First-principles data

With rMS-RPBEl, we obtain for CoInNiSb (Pmma) (under biaxial strain of +3% in the (100) plane) a total magnetic moment per atom of 0.26 μB/atom.

With LDA, we obtain for Al₂GeMn (Cmcm) (ferromagnetic configuration) a total magnetic moment per atom of 0.00 μB/atom.

With r2SCAN, we obtain for CInMnTi (P6₃mc) a total magnetic moment per atom of 0.80 μB/atom.

Calculations on Co₅W (Amm2) (keeping the WIr₅ lattice) with r2SCAN yield a total magnetic moment per atom of 1.49 μB/atom.